Within r2SCAN+U, In₂UBr₂Cl₄ in C2/m, monoclinic is found to have an energy separation between the spin-up and spin-down valence band maxima of 0.27 eV and a CBM offset between the two spin channels of 0.93 eV.
Pu2BrCl5 in Pm was studied in r2SCAN+U, where its energy separation between the spin-up and spin-down valence band maxima equals 0.99 eV and its CBM offset between the two spin channels equals 1.68 eV.
Within r2SCAN+U, SrCe₂O₄ in Pnma, orthorhombic is found to have an energy separation between the spin-up and spin-down valence band maxima of 3.08 eV and a CBM offset between the two spin channels of 0.16 eV.
Within r2SCAN+U, o-ErMnO₃ is found to have an energy separation between the spin-up and spin-down valence band maxima of 1.73 eV and a CBM offset between the two spin channels of 1.90 eV.
K₂PuF₇ in C2/c, monoclinic was studied in r2SCAN+U, where its energy separation between the spin-up and spin-down valence band maxima equals 0.35 eV and its CBM offset between the two spin channels equals 0.97 eV.
MgTi₂(PO₄)₃ in R3̄c, rhombohedral was studied in r2SCAN+U, where its energy separation between the spin-up and spin-down valence band maxima equals 2.75 eV and its CBM offset between the two spin channels equals 1.24 eV.
RbK₂PtO₂ in Pnnm, orthorhombic was studied in r2SCAN, where its energy separation between the spin-up and spin-down valence band maxima equals 0.26 eV and its CBM offset between the two spin channels equals 1.36 eV.
Within r2SCAN+rVV10, Rb4Np3PuSe8 in R-3m is found to have an energy separation between the spin-up and spin-down valence band maxima of 1.78 eV and a CBM offset between the two spin channels of 0.81 eV.
Within r2SCAN+U, AcNiF6 in C2/m is found to have an energy separation between the spin-up and spin-down valence band maxima of 0.91 eV and a CBM offset between the two spin channels of 1.48 eV.
Sr₄CoO₆ in R3̄c, rhombohedral was studied in r2SCAN+U, where its energy separation between the spin-up and spin-down valence band maxima equals 0.22 eV and its CBM offset between the two spin channels equals 0.31 eV.
Gd₅Lu₃O₁₂ in I2₁2₁2₁, orthorhombic was studied in r2SCAN, where its energy separation between the spin-up and spin-down valence band maxima equals 0.09 eV and its CBM offset between the two spin channels equals 0.03 eV.
RbBaCrF₆ in Imma, orthorhombic was studied in r2SCAN+U, where its energy separation between the spin-up and spin-down valence band maxima equals 1.46 eV and its CBM offset between the two spin channels equals 1.34 eV.